Simulation summary

Formula  Symmetry  Theory  Remark  Result
Zn$_{3}$IrAu$_{2}$  No. 123  PBEsol  without LO-TO splitting  highest phonon wavenumber at q = 0 (without LO–TO splitting) 207 cm^-1
In$_{5}$AlAs$_{3}$Sb$_{3}$  No. 156  vdW-DF3-opt2  -  heat of formation -0.14 eV/atom
MoPbO2  C2/m  MS0  doubtful: it includes the strain energy of another functional's geometry  heat of formation -1.24 eV/atom
LuScCu$_{2}$O$_{4}$  No. 164  EV93  doubtful  hole effective mass (harmonic mean over directions) 5.681 m₀